First-principles data

[PBEsol ΔSCF on HSE06 geometries] SiO₂/Si(001) (model 3), Si atom (bonded to 1 O at 1.66 Å and 3 Si at 2.37 to 2.61 Å; 1.4 Å from the defect's centre; 0.9 Å into the Si from the interface) at an O vacancy (charge 0; 0.4 Å into the Si from the interface) in a stack (remark: atoms' shifts narrowly missed their lab check; one small model of the interface; the frozen core made Si's shifts 12% too large in test molecules): core-level Si 2p binding-energy shift (relative to the mean line inside the Si without the defect) = 1.05 eV, initial-state part of the Si 2p shift (relative to the mean line inside the Si without the defect) = 0.84 eV, final-state (screening) part of the Si 2p shift (relative to the mean line inside the Si without the defect) = 0.21 eV
[PBEsol ΔSCF on HSE06 geometries] 4H-SiC with a nitrided SiO₂ dielectric on its polar faces, Si atom (bonded to 3 C at 1.89 to 1.90 Å and 1 Si at 2.45 Å; 1.5 Å from the defect's centre; 0.7 Å into the 4H-SiC from the interface at the Si face (0001) of 4H-SiC) at an O vacancy (charge 0; 0.9 Å into the amorphous SiO2 from the interface at the Si face (0001) of 4H-SiC) in a stack (remark: atoms' shifts narrowly missed their lab check; one small model of the interface; the frozen core made Si's shifts 12% too large in test molecules): core-level Si 2p binding-energy shift (relative to the same atom without the defect) = -0.55 eV, initial-state part of the Si 2p shift (relative to the same atom without the defect) = -0.18 eV, final-state (screening) part of the Si 2p shift (relative to the same atom without the defect) = -0.37 eV